First-principles data

r2SCAN+rVV10 on rescaled r2SCAN geometries gives interstitial Ar in CoSi2 in Fm-3m (Ar takes a site of Co and pushes that atom out, under 1 bar of Ar, if no compound forms) (remark: not checked against measurements) a log₁₀ ceq (dissolved Ar atoms per host atom, T = 100 °C) of -107.0, a log₁₀ ceq (dissolved Ar atoms per host atom, T = 400 °C) of -62.1 and a log₁₀ ceq (dissolved Ar atoms per host atom, T = 800 °C) of -41.3.